{"compound": "a-SiO2 with 4.1 surface OH sites per nm²", "system": "band of the bend of OH bonded to Si (mixed with the motion of the slab's own bonds; the higher in wavenumber of 2 such; one mode per cell) at the reacting site before the step O-H* + SiHCl3 → O-SiHCl2* + HCl, 1.5 nm² per periodic cell", "method": "rev-vdW-DF2", "remark": "not checked against measurements; one small patch, and a learned potential made the glass; less sure, as it couples to atoms that were held", "infrared band strength per cell for out-of-plane polarisation [km/mol]": 87}